Compound  Space group  Method  Mean Bader basin volume (Mg) [Å³]  Mean Bader basin volume (Zn) [Å³]  Mean Bader basin volume (Al) [Å³]
MgZn6Al2  Immm  DFT-r2SCAN  6.3  18.5  12.3